r²SCAN+rVV10//rev-vdW-DF2 gives Rh(C5H7O2)3 adsorbed on H-modified Rh(111) (5.1 H adatoms per nm²) (1.57 nm² cell, acac: acetylacetonate) (remark: the same calculation in rev-vdW-DF2 missed its lab check on clean surfaces; the slab's lower magnetic state isn't used) an adsorption energy (negative if bound) of -3.19 eV and a change in adsorption energy from the clean surface (positive if weaker) of 0.08 eV.
RPBE-D3//r²SCAN+rVV10 gives atomic F adsorbed on fluorinated rutile TiO2(110), with 5.2 terminal F and 5.2 bridging F per nm² (coverage 0.87 per nm²) (remark: not checked against measurements; depends on the slab's thickness; the surface is metastable, as it has a lower form; a bond of the surface opens) an adsorption energy (negative if bound) of -2.16 eV and an adsorption energy (against half a free F2 molecule) of -1.18 eV.